Simulation summary

formula	system	theory	result
second intermediate in the aqueous cleavage of the Si-H bond of Si(SiH3)(OH)2-H (a cluster model of silicon) by NH2O⁻	3 further explicit waters, etchant at 1 mol/L, associative path; at this point: with the bond broken and a new group on the center	ωB97M-V/SMD//B3LYP-D4	intrinsic atomic orbital (IAO) charge on the Si center 1.50 e; IAO atomic charge on the departing H atom -0.53 e
third intermediate in the aqueous cleavage of the Si-Si bond of SiF2-Si on an edge of a ten-atom cage cut from silicon and capped with H, as on a (100) face (a cluster model of silicon) by acid hydrolysis with H3O⁺	3 further explicit waters, etchant at 1 mol/L, associative path; at this point: with the bond broken and a new group on the center	ωB97M-V/SMD//B3LYP-D4	intrinsic atomic orbital (IAO) charge on the Si center 1.65 e; IAO atomic charge on the departing Si atom -0.39 e; WBI(Si–O, new bond) 0.74
intermediate II of the aqueous-phase hydrolysis of Si–Ge in SiF3–Ge(GeH3)3 (SiGe cluster)	3 further explicit waters, in pure water, associative path; at this point: with the bond broken and a new group on the center	ωB97M-V/SMD//B3LYP-D4	intrinsic atomic orbital (IAO) charge on the Si center 2.13 e; IAO atomic charge on the departing Ge atom -0.41 e; WBI(Si–O, new bond) 0.84